DFT results

With r2SCAN molecular dynamics, we obtain for the recoil ejection of SiH from the surface of α-cristobalite SiO2(101) with 4.9 Si-H per nm² (kick along the outward normal to the group SiH as a whole, which has 3 Si-O bonds to the surface and whose Si lies 1.35 Å below the highest atom, 1.63 nm² cell at 0 K, one trajectory after a recoil of 23.13 eV) a Δz of SiH at 55.09 fs of 3.51 Å, a Δz of SiH at 69.96 fs of 4.01 Å and a Δz of SiH at 86.58 fs of 4.51 Å.